{"formula": "barium chloride iodide (BaICl)", "sg": "Pnma, orthorhombic", "xc": "r²SCAN+rVV10", "field gradient Vzz (Ba) [×10²¹ V/m²]": 2.20, "field gradient's asymmetry (Ba)": 0.45, "quadrupole coupling size (Ba) [MHz]": 12.5, "highest NQR line (Ba) [MHz]": 6.47, "field gradient Vzz (I) [×10²¹ V/m²]": -7.10, "field gradient's asymmetry (I)": 0.01}
{"formula": "BaAgAuSn2", "sg": "I-4m2", "xc": "r2SCAN", "field gradient Vzz (Ba) [×10²¹ V/m²]": 0.40, "field gradient's asymmetry (Ba)": 0.00, "quadrupole coupling size (Ba) [MHz]": 2.26, "highest NQR line (Ba) [MHz]": 1.13, "field gradient Vzz (Ag) [×10²¹ V/m²]": -1.95, "field gradient's asymmetry (Ag)": 0.00}
{"formula": "CaLa2Sc", "sg": "P4/mmm, tetragonal", "xc": "r2SCAN", "field gradient Vzz (Ca) [×10²¹ V/m²]": -0.80, "field gradient's asymmetry (Ca)": 0.00, "quadrupole coupling size (Ca) [MHz]": 0.792, "highest NQR line (Ca) [MHz]": 0.170, "field gradient Vzz (La) [×10²¹ V/m²]": 1.49, "field gradient's asymmetry (La)": 0.00}
{"formula": "Hf3GaCN", "sg": "P-3m1, trigonal", "xc": "r2SCAN", "field gradient Vzz (N) [×10²¹ V/m²]": -0.58, "field gradient's asymmetry (N)": 0.00, "quadrupole coupling size (N) [MHz]": 0.288, "highest NQR line (N) [MHz]": 0.216}
{"formula": "Sc2MnFeSi2C", "sg": "Cm, monoclinic", "xc": "r2SCAN", "field gradient Vzz (C) [×10²¹ V/m²]": -2.43, "field gradient's asymmetry (C)": 0.56}
{"formula": "AgAu5Zn2", "sg": "Pbam, orthorhombic", "xc": "r2SCAN", "field gradient Vzz (Ag) [×10²¹ V/m²]": -4.33, "field gradient's asymmetry (Ag)": 0.41, "field gradient Vzz (Zn) [×10²¹ V/m²]": -0.42, "field gradient's asymmetry (Zn)": 0.03, "quadrupole coupling size (Zn) [MHz]": 1.24, "highest NQR line (Zn) [MHz]": 0.373}
{"formula": "Ag6Te2Se", "sg": "C2/c", "xc": "r²SCAN+rVV10", "field gradient Vzz (Te) [×10²¹ V/m²]": 8.04, "field gradient's asymmetry (Te)": 0.49, "field gradient Vzz (Se) [×10²¹ V/m²]": 12.4, "field gradient's asymmetry (Se)": 0.12}
{"formula": "La2NiCu3Ga4", "sg": "P-4m2", "xc": "r2SCAN", "field gradient Vzz (La) [×10²¹ V/m²]": 3.73, "field gradient's asymmetry (La)": 0.07, "quadrupole coupling size (La) [MHz]": 18.6, "highest NQR line (La) [MHz]": 3.98, "field gradient Vzz (Ni) [×10²¹ V/m²]": 0.78, "field gradient's asymmetry (Ni)": 0.00}